Simulation summary

Q: What does r2SCAN give for a Σ11(113) grain boundary in Cu with C in hole 1, in a 3-fold cell?
A: The excess volume is 0.234 Å and the specific resistance is 0.445 fΩ m².

Q: What does MP2 (PySCF, basis: jun-cc-pV(Q+d)Z) give for the HF + Si$_2$O$_2$ ring reaction (F-terminated ring, F$_2$Si site)?
A: The barrier is 0.470 eV.

Task: estimate the HSE06 + SOC result for the As_Si defect at film site 8 of Si/a-Ti$_{0.50}$Si$_{0.50}$ interface sample 1 (coordination environment: 7 Ti, 1 Si).
Answer: segregation energy from the bulk -1.24 eV and shift of the electron barrier -0.015 eV

Q: What does PET-MAD (a learned potential) give for the C jump from O to NH (replacing O) across Hf (replacing Si⁴⁺) in Si(001)/SiO$_2$ interface model A (site 6, Si-O-Si bond angles of 131° and 137°)?
A: The energy change in the hop is -2.64 eV.